Computed values

[PBEsol] monoclinic Lu5Zr2TiN8 (11-1) surface [C2/m]: surface energy = 1.43 J/m2
[r2SCAN] Y3NiRh2 [Pnma], (102) surface, no spin: surface energy = 1.28 J/m2
[r2SCAN] monoclinic LuBi3O6 (111) surface [Pc]: surface energy = 0.59 J/m2
[r2SCAN] TiFeIrAl [F-43m], (110) surface, no spin: surface energy = 2.91 J/m2